Computed values

compound, symmetry, system, method, theoretical band-gap energy [eV]
PdCo₂IrSi₈, "P4/mmm, no. 123", -, r²SCAN, 0.00
double perovskite BiCuCs₂Cl₆, -, under 4 GPa, GGA-PBE, 0.90
WHfS₅, "I4mm, no. 107", under 2 GPa, GGA-PBE, 0.00
SrSnHf2O6, Pmm2, -, PBE0@PBE, 4.62